HSE06 gives monoclinic Na₂BiNbO₆ (P2₁/c, monoclinic) a calculated VBM–CBM gap of 2.71 eV. HSE06+D3 predicts that tetragonal AgCu₂AsSe₄ (I-42m, tetragonal) has a total magnetic moment per atom of 0.00 μB per atom. r2SCAN+rVV10 gives orthorhombic MgGaSiAs₃ (C222₁, orthorhombic) a formation enthalpy of -0.40 eV per atom. r²SCAN gives trigonal Ni₂Be₂P (P3m1, trigonal) a theoretical density of 5.39 g/cm3, an atomization energy per atom of 4.49 eV per atom and a N(E_F) of 0.225 per eV per atom.